Simulation summary

Task: estimate the TM result for LaRh (space group P21/m).
Answer: V/N 23.2 Å³/atom

Q: What does PBE0 give for KAu2AsSe4 (space group #23)?
A: The strong-absorption onset (α = 10 μm⁻¹) is 2.809 eV, the optical reflectivity at a wavelength of 589 nm is 21.48 %, the index of refraction at 589 nm is 2.728, the absorption index k at 589 nm is 0.016, the index of refraction at 193 nm is 1.891 and the absorption index k at 193 nm is 1.409.

Task: estimate the DFT-LDA result for the Li2TeF6 (10-11) surface (space group #162) (slab thickness = 9.6 Å) (remark: doubtful: it includes the strain energy of another functional's geometry).
Answer: surface energy per unit area 0.49 J/m2

Q: What does DFT (r2SCAN) give for Ba3Pd2Ag7 (space group #166)?
A: The length of lattice vector a is 5.808 angstrom, the unit-cell parameter c is 28.73 angstrom, the crystal density is 8.189 g/cm^3, the ⟨dNN⟩ is 2.964 angstrom and the minimum nearest-neighbour distance is 2.796 angstrom.

Task: estimate the vdW-DF-cx result for Ag2In4AsPTe4 (space group C222).
Answer: E_f -0.16 eV atom⁻¹

Task: estimate the HISS result for the ordered CdSe0.75Te0.25 (11-20) surface (space group #160) (slab thickness = 4.4 Å).
Answer: theoretical band-gap energy 3.04 eV

Task: estimate the DFT (r2SCAN) result for vanadium on the titanium site in Fe2TiO5 (space group #15) (1 out of 4).
Answer: length of lattice vector a 10.10 angstrom, b-axis length 4.992 angstrom, unit-cell parameter c 7.007 angstrom, mean distance between the dopant and its 6 nearest neighbours 1.937 angstrom and change in cell volume per atom -0.620 %

Q: What does r²SCAN-L give for CrRh3 (space group #194)?
A: The N(E) within ~0.4 eV of EF is 1.068 states/eV per atom, the spin polarisation of the electronic states near the Fermi level is 26.85 % and the maximum local spin moment is 1.423 Bohr magnetons.